Formula; Functional; Remark; Upper limit of log10 k∞ (k∞ in s⁻¹) at 200 °C; Upper limit of log10 k∞ (k∞ in s⁻¹) at 300 °C; Upper limit of log10 k∞ (k∞ in s⁻¹) at 400 °C
gas-phase reaction GeCl3(NCO) → GeCl3 + NCO; a collision-limit estimate on ωB97M(2)//PBE0-D3(BJ); not checked against measurements; -24.8; -17.2; -11.9